First-principles data

Compound  Theory  Remark  Hard-core energy E$_{hard}$ [meV per b]
W–4Os strained −1% glide  VASP (PBE) with frozen cores  counted from the easy core  139
W strained −1% glide  PBE in a virtual crystal  counted from the easy core  138